First-principles data

Mg(EtCp)2 adsorbed on α-cristobalite SiO2(101) with 4.9 single silanols per nm², coverage 0.61 per nm², intact | r²SCAN+rVV10 | Bader net charge on the adsorbed molecule or its fragments: 0.07 e | adsorption-induced vacuum level shift: 0.18 eV
RuO(dmpd) adsorbed on Ru(10-15), dmpd: 2,4-dimethylpentadienyl | rev-vdW-DF2 | net adsorbate charge (Bader partitioning of the electron density): -0.89 e | change in work function due to adsorption of one adsorbate per 1.35 nm²: -0.50 eV | highest unscaled harmonic adsorbate frequency ω_max: 3121 1/cm
Mo(N(CH3)2)3 adsorbed on Mo(321) | rev-vdW-DF2 | net adsorbate charge (Bader partitioning of the electron density): -0.83 e | change in work function due to adsorption of one adsorbate per 1.67 nm²: -0.88 eV | highest unscaled harmonic adsorbate frequency ω_max: 3098 1/cm
CHCCHCHC adsorbed on the Cu(111) surface | rev-vdW-DF2 | net adsorbate charge (Bader partitioning of the electron density): -1.11 e | change in work function due to adsorption of one adsorbate per 0.9 nm²: -0.53 eV | highest unscaled harmonic adsorbate frequency ω_max: 3029 1/cm
EtI adsorbed on Si(100)-(2×1), with one Cl on each dimer atom, coverage 0.85 per nm², intact | r²SCAN+rVV10 | Bader net charge on the adsorbed molecule or its fragments: 0.02 e | adsorption-induced vacuum level shift: 0.16 eV
CH2CH(ads) on C-precovered Ir(111) with an C areal density of 3.9 × 10^14 cm⁻², 1.03 nm² cell | rev-vdW-DF2 (remark: the search may have missed a lower arrangement of the layer) | net adsorbate charge (Bader partitioning of the electron density): -0.17 e | work function shift upon adsorption: -0.38 eV | highest unscaled harmonic adsorbate frequency ω_max: 3001 1/cm
CH2OH(ads) on Cl-precovered Rh(111) with an Cl areal density of 6.0 × 10^14 cm⁻², 1.01 nm² cell | rev-vdW-DF2 | net adsorbate charge (Bader partitioning of the electron density): -0.02 e | work function shift upon adsorption: -0.06 eV | highest unscaled harmonic adsorbate frequency ω_max: 3117 1/cm
SiI2CH3 adsorbed on Si-terminated ZrSi2(021) (axes c < a < b) | rev-vdW-DF2 | net adsorbate charge (Bader partitioning of the electron density): -0.34 e | change in work function due to adsorption of one adsorbate per 0.92 nm²: -0.60 eV | highest unscaled harmonic adsorbate frequency ω_max: 3024 1/cm
Ni(iPr-amd)2 adsorbed on Ni/Si-terminated NiSi(111) precovered with 2.6 Si per nm², 1.54 nm² cell, iPr-amd: N,N'-diisopropylacetamidinate | rev-vdW-DF2 (remark: the surface itself rearranges; the layer rearranges into a higher form than its reference, and a lower one may exist) | net adsorbate charge (Bader partitioning of the electron density): -1.26 e | work function shift upon adsorption: -1.34 eV | highest unscaled harmonic adsorbate frequency ω_max: 3119 1/cm
O3 adsorbed on amorphous HfO2 with 6.7 OH per nm², coverage 0.84 per nm², intact | r²SCAN+rVV10 (remark: the gap nearly closes, so it's sensitive to the cell and method; one small patch, and a learned potential made the glass) | Bader net charge on the adsorbed molecule or its fragments: -0.49 e | adsorption-induced vacuum level shift: 0.29 eV | magnitude of the net Hirshfeld spin moment on the adsorbate: 0.54 μB
N on freestanding ML-WS2, coverage 0.72 per nm² | r²SCAN+rVV10 (remark: at best metastable, as a reacted form is lower in r2SCAN+rVV10) | Bader net charge on the adsorbed molecule or its fragments: -1.09 e | adsorption-induced vacuum level shift: 0.00 eV | magnitude of the net Hirshfeld spin moment on the adsorbate: 0.51 μB
CH3NC(CH3)NC on the Al/Ni-terminated (110) surface of NiAl | rev-vdW-DF2 | net adsorbate charge (Bader partitioning of the electron density): -1.51 e | change in work function due to adsorption of one adsorbate per 0.94 nm²: -0.82 eV | highest unscaled harmonic adsorbate frequency ω_max: 3063 1/cm
cyclo[CH2CH2CHCHCH]/tetragonal MoSi2(112) (Si-terminated) | rev-vdW-DF2 (remark: the surface itself rearranges) | net adsorbate charge (Bader partitioning of the electron density): -1.70 e | change in work function due to adsorption of one adsorbate per 1.24 nm²: -0.41 eV | highest unscaled harmonic adsorbate frequency ω_max: 2978 1/cm